Computed values

wurtzite AlN doped with 8.33% Lu on the cation sites, (0001) film, -3% biaxial strain, one Al44Lu4N48 SQS
functional: r2SCAN+rVV10
Bader charge of Al (average): 2.50 e
Bader charge of Lu (average): 1.91 e
Bader charge of N (average): -2.45 e

B4 Al0.67Sc0.33N with 2.08% P occupancy of the anion site, fully relaxed, single Al32Sc16PN47 SQS
functional: r2SCAN+rVV10
Bader charge of Al (average): 2.49 e
Bader charge of Sc (average): 1.88 e
Bader charge of N (average): -2.29 e
Bader charge of P (average): -2.21 e

wurtzite AlN doped with 20.8% B on the cation sites, fully relaxed, single Al38B10N48 SQS
functional: r2SCAN+rVV10
Bader charge of Al (average): 2.50 e
Bader charge of B (average): 2.20 e
Bader charge of N (average): -2.44 e

h-BN-like AlN with 16.7% B substitution on the cation sublattice, layers constrained to be planar, on a wurtzite-phase (0001) template at -2% epitaxial strain, single quasirandom Al40B8N48 supercell
functional: r2SCAN+rVV10
Bader charge of Al (average): 2.51 e
Bader charge of B (average): 2.30 e
Bader charge of N (average): -2.47 e

halite-structured AlN with a cation-site Mg occupancy of 2.08% and an anion-site O occupancy of 2.08%, fully relaxed, single Al47MgN47O SQS
functional: r2SCAN+rVV10
Bader charge of Al (average): 2.55 e
Bader charge of Mg (average): 1.72 e
Bader charge of N (average): -2.54 e
Bader charge of O (average): -1.80 e

wurtzite AlN doped with 16.7% Lu on the cation sites, (0001) film, -3% biaxial strain, one Al40Lu8N48 SQS
functional: r2SCAN+rVV10
Bader charge of Al (average): 2.50 e
Bader charge of Lu (average): 1.91 e
Bader charge of N (average): -2.40 e

(Zn, Zr)-codoped w-AlN with Zn on 16.7% and Zr on 16.7% of cation sites, (0001) film, -1% biaxial strain, one Al32Zn8Zr8N48 SQS
functional: r2SCAN+rVV10
Bader charge of Al (average): 2.50 e
Bader charge of Zn (average): 1.09 e
Bader charge of Zr (average): 2.29 e
Bader charge of N (average): -2.23 e

h-BN-like Al0.67Sc0.33N with 8.33% La substitution on the cation sublattice, layers constrained to be planar, on a wurtzite-phase (0001) template at -1% epitaxial strain, single quasirandom Al28Sc16La4N48 supercell
functional: r2SCAN+rVV10
Bader charge of Al (average): 2.50 e
Bader charge of Sc (average): 1.85 e
Bader charge of La (average): 1.73 e
Bader charge of N (average): -2.22 e

(Ca, Si)-codoped w-AlN with Ca on 8.33% and Si on 8.33% of cation sites, (0001) film, +2% biaxial strain, one Al40Ca4Si4N48 SQS
functional: r2SCAN+rVV10
Bader charge of Al (average): 2.49 e
Bader charge of Ca (average): 1.43 e
Bader charge of Si (average): 3.11 e
Bader charge of N (average): -2.46 e

Cr-doped rocksalt AlN with 25% of the cation sites substituted, fully relaxed, single Al36Cr12N48 SQS
functional: r2SCAN+rVV10
remark: an electronic state is unsure
Bader charge of Al (average): 2.54 e
Bader charge of Cr (average): 1.63 e
Bader charge of N (average): -2.31 e

zb-AlN:Sc with Sc on 25% of cation sites, fully relaxed, single Al36Sc12N48 SQS
functional: r2SCAN+rVV10
Bader charge of Al (average): 2.48 e
Bader charge of Sc (average): 1.87 e
Bader charge of N (average): -2.33 e

columnar-ordered In-substituted wurtzite AlN (In on 25% of cation sites, filled columns parallel to the c axis), Al36In12N48 periodic cell, no epitaxial constraint, relaxed lattice
functional: r2SCAN+rVV10
Bader charge of Al (average): 2.49 e
Bader charge of In (average): 1.56 e
Bader charge of N (average): -2.26 e

calcium and titanium co-doped zinc blende AlN, 16.7 at.% Ca and 16.7 at.% Ti on the cation sublattice, fully relaxed, single Al32Ca8Ti8N48 SQS
functional: r2SCAN+rVV10
Bader charge of Al (average): 2.48 e
Bader charge of Ti (average): 2.01 e
Bader charge of Ca (average): 1.43 e
Bader charge of N (average): -2.23 e

layered hexagonal (held flat) Al0.67Sc0.33N with B on 16.7% of the cation sites, clamped to the wurtzite phase's (0001) plane at -1% biaxial strain, one quasi-random Al24Sc16B8N48 cell
functional: r2SCAN+rVV10
Bader charge of Al (average): 2.50 e
Bader charge of Sc (average): 1.88 e
Bader charge of B (average): 2.25 e
Bader charge of N (average): -2.25 e

Er-doped rocksalt AlN with 33.3% of the cation sites substituted, fully relaxed, single Al32Er16N48 SQS
functional: r2SCAN+rVV10
Bader charge of Al (average): 2.50 e
Bader charge of Er (average): 1.92 e
Bader charge of N (average): -2.30 e

Al-doped, O-deficient tetragonal Hf0.5Zr0.5O2 (P42/nmc) with Al on 6.25% of cation sites and compensating vacancies on 1.56% of O sites, coherent with the (111) plane of the polar phase at -1% biaxial strain, in its own most stable orientation, one SQS supercell (Hf15Zr15Al2O63)
functional: r2SCAN+rVV10
remark: the tetragonal cell is distorted, and is tetragonal only on average
Bader charge of Al (average): 2.59 e
Bader charge of Hf (average): 2.73 e
Bader charge of Zr (average): 2.69 e
Bader charge of O (average): -1.37 e

planar-constrained hexagonal h-Al0.67Sc0.33N doped with Ge on 6.25% of cation sites and charge-balanced by 2.08% cation vacancies, fully relaxed, single Al28Sc16Ge3N48 SQS
functional: r2SCAN+rVV10
Bader charge of Al (average): 2.51 e
Bader charge of Sc (average): 1.88 e
Bader charge of Ge (average): 2.06 e
Bader charge of N (average): -2.22 e

layered hexagonal (held flat) AlN with In on 33.3% of the cation sites, clamped to the wurtzite phase's (0001) plane at +1% biaxial strain, one quasi-random Al32In16N48 cell
functional: r2SCAN+rVV10
Bader charge of Al (average): 2.51 e
Bader charge of In (average): 1.62 e
Bader charge of N (average): -2.21 e

Gd-doped rocksalt Al0.75Sc0.25N with 2.08% of the cation sites substituted, fully relaxed, single Al35Sc12GdN48 SQS
functional: r2SCAN+rVV10
Bader charge of Al (average): 2.53 e
Bader charge of Sc (average): 1.89 e
Bader charge of Gd (average): 1.85 e
Bader charge of N (average): -2.35 e

h-BN-like AlN with 33.3% Y substitution on the cation sublattice, layers constrained to be planar, fully relaxed, single Al32Y16N48 SQS
functional: r2SCAN+rVV10
Bader charge of Al (average): 2.49 e
Bader charge of Y (average): 1.96 e
Bader charge of N (average): -2.31 e

calcium and zirconium co-doped zinc blende Al0.75Sc0.25N, 4.17 at.% Ca and 4.17 at.% Zr on the cation sublattice, fully relaxed, single Al32Sc12Zr2Ca2N48 SQS
functional: r2SCAN+rVV10
Bader charge of Al (average): 2.48 e
Bader charge of Sc (average): 1.86 e
Bader charge of Ca (average): 1.41 e
Bader charge of Zr (average): 2.27 e
Bader charge of N (average): -2.27 e

Al-doped, O-deficient tetragonal HfO2 (P42/nmc) with Al on 6.25% of cation sites and compensating vacancies on 1.56% of O sites, coherent with the (001) plane of the polar phase at +1% biaxial strain, in its own most stable orientation, one SQS supercell (Hf30Al2O63)
functional: r2SCAN+rVV10
remark: the tetragonal cell is distorted, and is tetragonal only on average
Bader charge of Al (average): 2.58 e
Bader charge of Hf (average): 2.73 e
Bader charge of O (average): -1.38 e

zinc blende AlN with Ca on 12.5% of the cation sites and Zr on 12.5% of the cation sites, stress-free, one quasi-random Al36Ca6Zr6N48 cell
functional: r2SCAN+rVV10
Bader charge of Al (average): 2.48 e
Bader charge of Zr (average): 2.24 e
Bader charge of Ca (average): 1.42 e
Bader charge of N (average): -2.32 e

halite-structured AlN with a cation-site Zn occupancy of 2.08% and an anion-site O occupancy of 2.08%, fully relaxed, single Al47ZnN47O SQS
functional: r2SCAN+rVV10
Bader charge of Al (average): 2.55 e
Bader charge of Zn (average): 1.23 e
Bader charge of N (average): -2.53 e
Bader charge of O (average): -1.77 e